Task: estimate the r2SCAN+rVV10 shifted to the HSE06 gap result for Bi2InSe4Cl (C2/m, monoclinic).
Answer: refractive index at 589 nm (at 56° from a) 3.83, refractive index at 589 nm (at 29° from c) 4.03 and refractive index at 589 nm (along b) 4.10

Q: What does r²SCAN give for Y2Mg3Ru2 (C2/m, monoclinic)?
A: The elastic constant (C46) is -6.5 GPa.